DFT results

Within CHGNet 0.3.0 (machine-learned potential), MnP-type VS (+1% biaxial (001) strain at constant perpendicular cell length) is found to have an elastic strain energy of 2.768 meV atom⁻¹ and an average in-plane normal stress (+ tensile, − compressive) of 2.865 GPa.

Al5PBi2Sb2 (space group R3m) (under biaxial strain of +1.6% in the (0001) plane) was studied in PET-OMat-S (machine-learned potential), where its elastic strain energy equals 4.887 meV atom⁻¹ and its average in-plane normal stress (+ tensile, − compressive) equals 1.597 GPa.

InCl2Br (space group C2/m) (strained +4.5% in shear between [010] and [001]) was studied in r2SCAN+D3(BJ), where its elastic strain energy equals 1.400 meV atom⁻¹ and its shear stress τ equals 0.353 GPa.

Within rVV10, PdSeO3 (space group P2_1/m) (-2.4% biaxial (001) strain at constant perpendicular cell length) (remark: doubtful: it relaxed to a cell whose proportions differ from the given one's by over 8%) is found to have an elastic strain energy of 4.455 meV atom⁻¹ and an average in-plane normal stress (+ tensile, − compressive) of -2.083 GPa.

Within GAM, AlGa5P2As4 (space group R3) (under uniaxial strain of +3.6% in the [1-100] direction) is found to have an elastic strain energy of 9.654 meV atom⁻¹ and a uniaxial tensile stress (negative in compression) of 3.707 GPa.

Ge2As2Te5 (space group P-3m1) (under biaxial strain of -1.6% in the (10-10) plane) was studied in rVV10, where its elastic strain energy equals 3.759 meV atom⁻¹ and its average in-plane normal stress (+ tensile, − compressive) equals -1.337 GPa.

Within HSE06, Al3NPAs (space group P3m1) (under uniaxial strain of -1% in the [1-100] direction) is found to have an elastic strain energy of 1.005 meV atom⁻¹ and a uniaxial tensile stress (negative in compression) of -1.615 GPa.

AlInSb2 (space group P-4m2) (under biaxial strain of +0.8% in the (001) plane) was studied in LAK, where its elastic strain energy equals 1.073 meV atom⁻¹ and its average in-plane normal stress (+ tensile, − compressive) equals 0.648 GPa.